First-principles data

1. In4O12Sn3 (#2): HSE06 volume per atom 12.1 Å3/atom